Simulation summary

Q: What does DD-PBE0 give for tetragonal ZnCd2S2Te (I-4m2)?
A: The computed band-gap energy is 1.50 eV.